| Compound | Space group | Case | Method | Remark | Result |
|---|---|---|---|---|---|
| HgIn4As4Se | R3m | - | Boltzmann equation in r2SCAN+rVV10 | without scattering by electrons | ratio of the best direction's lattice thermal conductivity to the worst's at 300 K by the Boltzmann equation in r2SCAN 3.05; lattice thermal conductivity in its worst direction at 300 K by the Boltzmann equation in r2SCAN 1.15 W/(m K); mean lattice thermal conductivity at 300 K by the Boltzmann equation in r2SCAN 2.73 W/(m K); mean lattice thermal conductivity in r2SCAN with dispersion forces at 300 K in grains of 20 nm 1.34 W/(m K) |
| Mg3CdO4 | Pmn21 | (210) surface | DFT-r2SCAN | - | surface energy 1.3 J/m² |